First-principles data

| Crystal | Symmetry | Case | lab value | Theory | Remark | Result |
|---|---|---|---|---|---|---|
| TiVSi₂ | Pmmm | - | - | r2SCAN meta-GGA | - | electronic density of states near the Fermi level (within about 0.4 eV) 0.639 states/eV per atom |
| Hf3ZrNbC3N2 | Imm2 | - | - | GGA-PBEsol | - | calculated band gap 0.00 eV |
| Sr₂ZrSnO₆ | I4/m | neutral vacant Zr site (Va_Zr), relative to the pure elements, supercell of 40 atoms | - | PET-OMat-S (machine-learned potential) | - | E_form 16.11 eV |
| ZrTiSi₂(110) surface | Pmn2₁ | film thickness 9.7 Å | - | GGA-PBEsol | - | electronic density of states near the Fermi level (within about 0.2 eV) 0.557 states/eV per atom |
| HfZr₂TiO₈ | Pm | N-for-O substitution (N_O) (site 6 of 8), 1 in every 16 substituted | - | MACE-MPA-0 (machine-learned potential) | - | substitution energy E_sub 5.10 eV |
| CaAg2P2 | I4/mmm | (100) surface, 8.4 Å film | - | DFT-LDA | doubtful: it includes the strain energy of another functional's geometry | E_surf 0.91 J m⁻² |
| CdI2-type HfS₂ | - | isolated sheet, 2 layers thick | - | PBE+D3(BJ) | - | energy of cleavage 0.41 J m⁻² |
| TiHfCN | R3m | (11-20) surface, 9.5 Å film | - | GGA-PBE | - | electronic density of states near the Fermi level (within about 0.2 eV) 0.410 states/eV per atom |
| Sn₃Si | P4̄m2 | - | - | GGA-PBE | - | D_calc 4.964 g cm⁻³; mean NN distance 2.716 angstrom; average distance between Si and its 4 nearest neighbours 2.676 angstrom; average distance between Sn and its 4 nearest neighbours 2.782 angstrom |
| lonsdaleite (C) | - | - | C (diamond, Fd-3m): band gap 5.45 eV | HSE06@PBE | - | calculated band gap 4.35 eV |
| Cd₂HfZrO₆ | R3 | - | - | GGA-PBE | - | bulk modulus 136 GPa |
| Al₃PAs₂(112̄0) surface | P3m1 | film thickness 8.0 Å | - | PBE+D3(BJ) | - | ionisation energy 5.47 eV |
| MgCdZn2S4 | R3m | (11-20) surface, 7.8 Å film | - | vdW-DF-cx | doubtful: it includes the strain energy of another functional's geometry | E_surf 0.64 J m⁻² |
| Zr3CN2 | P-3m1 | (10-10) surface, 5.6 Å film | - | DFT-LDA | - | work function Φ 3.91 eV |
| tetragonal Pt₂Si(100) surface | - | film thickness 11.8 Å | Pt2Si (I4/mmm): work function 5.6 eV (approximate mid-value of reported values) | GGA-PBEsol | - | work function Φ 5.31 eV |
| 3R-MoTe₂ | - | Fe-for-Mo substitution (Fe_Mo), 25% Fe doping | - | LDA (VWN) | - | calculated HOMO-LUMO gap 0.000 eV |